Task: estimate the r2SCAN meta-GGA result for an O atom (bonded to 2 In and 1 Ga; 3.46 Å from the defect) at an O vacancy holding one H (charge -1; as H on metal; the missing O was bonded to 1 In and 3 Zn; nearest metals In at 1.6 Å, In at 1.8 Å, Zn at 2.0 Å, Zn at 3.6 Å and In at 3.9 Å) in amorphous InGaZnO4 (cooled at 270 K/ps) (remark: not checked against measurements; a learned potential made the glass; metals trap two of the electrons, and in HSE06 such forms are almost never as stable as charge +1; includes a lasting rearrangement of the glass; without the cell's charged background, about 0.2 eV higher per unit of positive charge; with the core hole its sign may differ).
Answer: O 1s XPS binding energy shift (initial-state approximation) referenced to the mean of all O sites in the defect-free film 0.15 eV and initial-state ΔBE(O 1s) vs. the same atom without the defect 0.01 eV

Task: estimate the r2SCAN meta-GGA result for an O atom (bonded to 1 Ga and 2 Zn; 3.15 Å from the defect) at an O vacancy (charge 0; the missing O was bonded to 1 Ga and 2 Zn; nearest metals Zn at 1.4 Å, Ga at 1.5 Å, Zn at 2.2 Å, Ga at 3.2 Å and Ga at 3.5 Å) in amorphous Ga-Zn mixed oxide with a molar Ga-to-Zn ratio of 1:2 (remark: not checked against measurements; a learned potential made the glass; with the core hole its sign may differ).
Answer: O 1s XPS binding energy shift (initial-state approximation) referenced to the mean of all O sites in the defect-free film 0.00 eV and initial-state ΔBE(O 1s) vs. the same atom without the defect 0.09 eV